{"compound": "bixbyite In2O3", "space_group": "Ia-3", "system": "Be on In's site, charge 0, spin 1/2, on the In site with 6 O at a mean 2.19 Å, about C1 symmetry, nucleus: In with 6 O at 2.14 to 2.28 Å, 2.25 Å from the atom with the most spin", "method": "hybrid DFT (HSE06)", "remark": "a lower, rearranged state exists", "quadrupole coupling eQVzz/h of ¹¹⁵In [MHz]": 176, "field-gradient asymmetry η": 0.80, "net spin on the atom (in its Voronoi cell) [electrons]": -0.005, "net s spin on the atom (in its PAW sphere) [electrons]": -0.003, "net p spin on the atom (in its PAW sphere) [electrons]": -0.005}